{"compound": "monoclinic CuMnBr6", "space_group": "C2/m", "method": "SOGGA11", "maximum atom-resolved spin moment [μ_B]": 2.908}
{"compound": "ZnMoF6", "space_group": "C2/m", "method": "HSE06", "maximum atom-resolved spin moment [μ_B]": 1.275}
{"compound": "(10-10)-oriented trigonal KFeMo2O8 surface", "space_group": "P-3m1", "system": "9.8 Å film", "method": "HSE06", "maximum atom-resolved spin moment [μ_B]": 3.050}
{"compound": "(101)-oriented tetragonal K2MnCl4Br2 surface", "space_group": "I4/mmm", "system": "22.6 Å film", "method": "HSE06", "maximum atom-resolved spin moment [μ_B]": 3.333}
{"compound": "rhombohedral Zn2Cr3AlSe8", "space_group": "R-3m", "method": "PBEsol", "maximum atom-resolved spin moment [μ_B]": 2.735}
{"compound": "(10-10)-oriented hexagonal MnSe surface", "space_group": "P6_3mc", "system": "14.3 Å film", "method": "SCAN+rVV10", "remark": "not the ground state", "maximum atom-resolved spin moment [μ_B]": 4.501}
{"compound": "trigonal Mn2SnF6", "space_group": "P-31m", "method": "r2SCAN+rVV10", "maximum atom-resolved spin moment [μ_B]": 4.435}
{"compound": "monoclinic Mn2GeBr6", "space_group": "C2/m", "method": "vdW-DF-C09", "maximum atom-resolved spin moment [μ_B]": 4.482}
{"compound": "trigonal TlMnAsI6", "space_group": "P312", "method": "r2SCAN", "maximum atom-resolved spin moment [μ_B]": 4.618}
{"compound": "trigonal CsMnO6At", "space_group": "P312", "method": "r2SCAN", "maximum atom-resolved spin moment [μ_B]": 2.732}
{"compound": "SnPt2O6", "system": "neutral Pt vacancy in a sheet, 27-atom cell", "method": "r2SCAN", "maximum atom-resolved spin moment [μ_B]": 0.539}
{"compound": "(100)-oriented orthorhombic LuFeO3 surface", "system": "8.3 Å film", "method": "r2SCAN", "maximum atom-resolved spin moment [μ_B]": 4.048}